Simulation summary

According to LDA, wurtzite Al$_{0.67}$Sc$_{0.33}$N co-doped with Ca (8.33% of cation sites) and Ti (8.33% of cation sites) (cell and ions relaxed to zero stress, single Al$_{24}$Sc$_{16}$Ti$_{4}$Ca$_{4}$N$_{48}$ SQS cell) has a static permittivity perpendicular to c (at fixed strain) of 11.05 and a static permittivity along c (at fixed strain) of 19.00.
According to DD-RSH-CAM, an As$_{\mathrm{Nb}}$ center in zeta-Nb$_{2}$O$_{5}$ (remark: the carriers may be the host's own; a charge may not be stable; a further charge may be stable) has a highest stable charge of 2 e.
At the HSE06-D3(BJ)//r²SCAN+rVV10 level, the reaction O-H* + (O)2Al(OiPr)* → (O)3Al* + iPrOH (later ligand exchange; following O-H* + AlMe2(OiPr) → O-AlMe(OiPr)* + CH4 and then O-H* + O-AlMe(OiPr)* → (O)2Al(OiPr)* + CH4; the grafted Al is bonded to two O and one OH of the surface) on hydroxylated α-Al2O3(0001), with 15.3 bridging OH per nm² (1.37 nm² cell) (remark: r2SCAN+rVV10 missed its lab check on barriers) shows an activation barrier of 0.74 eV, a reverse barrier (from the adsorbed products) of 0.31 eV and an overall barrier (largest rise from any state to a later one, desorption included) of 1.81 eV.
At the rev-vdW-DF2 level, the bond-breaking step that turns adsorbed CH$_{2}$CN into adsorbed CHCN plus hydrogen adatom on Al/Ru-terminated RuAl(110) (remark: not checked against measurements) shows a reaction energy (each species adsorbed separately) of 0.22 eV.
At the LDA level, wurtzite AlN co-doped with B (8.33% of cation sites) and La (8.33% of cation sites) (zero stress, single Al$_{40}$B$_{4}$La$_{4}$N$_{48}$ SQS, homogeneous polarization switching via the nonpolar h-BN-like phase) (remark: not checked against measurements) shows a switching barrier of 263.3 meV per formula unit, an energy of the reversed state relative to the start, with the dopants left in place of -6.4 meV per formula unit and a spontaneous polarization (half the charge switched along c) of 129.9 μC/cm².
At the LAK on r²SCAN geometries level, an O atom (bonded to 3 Ga at 1.86 to 1.91 Å) in amorphous phase of In-Ga-Zn-O with 1:4:1 cation stoichiometry (no defects, quench #7) (remark: such values missed their lab check; a learned potential made the glass) shows a quadrupole coupling C_Q of ¹⁷O of 3.92 MHz.
According to LAK on r²SCAN geometries, InGaZnO$_{4}$ (R3m) containing 1.4×10²¹ cm⁻³ of Pb_Ga defects (11.1% of Ga sites) (Ga and Zn on separate crystal planes, periodically arranged neutral dopants, cell fixed to the undoped r2SCAN one, spin-orbit interaction omitted) (remark: not checked against measurements; its carriers are neither clearly free nor bound; the conduction band edge is ill-defined) has a shift on doping of the lowest level into which the conduction band edge splits (majority spin) of -0.985 eV, a spectral weight of the lowest level into which the conduction band edge splits (majority spin) of 57 %, a shift on doping of the second-lowest level into which the conduction band edge splits (majority spin) of 0.800 eV and a spectral weight of the second-lowest level into which the conduction band edge splits (majority spin) of 42 %.
At the r²SCAN+rVV10//rev-vdW-DF2 level, solid Hf2(acac)2(OiPr)6 (molecular crystal, space group P-1, 1 formula unit per primitive cell, hypothetical packing copied from the Zr analogue) (remark: the same calculation in rev-vdW-DF2 missed its lab check on differences between like compounds; melting and decomposition are ignored) shows a log10 of the vapor pressure in Pa (25 °C) of -7.6, a log10 of the vapor pressure in Pa (100 °C) of -1.6, a log10 of the vapor pressure in Pa (150 °C) of 1.3, a log10 of the vapor pressure in Pa (200 °C) of 3.5 and a sublimation temperature at a vapor pressure of 1 Torr of 441 K.
According to r²SCAN+rVV10, the reaction P-O + HBr → P-Br + H-O of one molecule with one P-O bond in P-doped amorphous SiO2 (PSG) with eight Si atoms for every P atom (simulation cell Si$_{32}$P$_{4}$O$_{74}$) (at one 1.58 Å bond picked for a low transition state and for a low product, with the attacked P bonded to 4 O, and the leaving O to 1 P and 1 Si at an angle of 143° to the bond, in the product) (remark: the glass is a bond-switching model) has a distance from the attacked P to the leaving O of 3.44 Å, a distance from the attacked P to the molecule's Br of 2.19 Å, a distance from the molecule's Br to the transferred H of 5.51 Å and a distance from the leaving O to the transferred H of 0.98 Å.
According to optB88-vdW//rev-vdW-DF2, the surface reaction HCOOH_ads → HCO_ads + OH_ads on Ru(10$\bar{1}$5) with an O precoverage of 8.9 × 10¹⁴ atoms/cm² (lateral cell area: 1.35 nm²) (remark: the same calculation in rev-vdW-DF2 missed its lab check on clean surfaces' barriers; the layer rearranges into a higher form than its reference, and a lower one may exist; the barrier may be too high, as the path starts above the reactants' lowest state; the search may have missed a lower arrangement of the layer) has a reverse activation barrier from the separately adsorbed products of 1.02 eV.
According to r²SCAN+rVV10, tetragonal (P42/nmc) HfO2 with Si on 3.12% of the cation sites and Ce on 3.12% of the cation sites (stress-free, one quasi-random Hf30SiCeO64 cell) (remark: this method missed its lab check; the tetragonal cell is distorted, and is tetragonal only on average) has an energy relative to the polar Pca21 phase of 6.3 meV per formula unit.
At the ωB97M-V//ωB97X-D3(BJ) level, the gas-phase dissociation Co(MeCp)(C4H6)⁻ (rearranged) → Co(C4H6)⁻ + MeCp (ligand: butadiene) (remark: not checked against measurements; the double hybrid and the other functionals disagree; a ground state's spin is unsure; spin-contaminated) shows a dissociation energy at 0 K of 3.47 eV.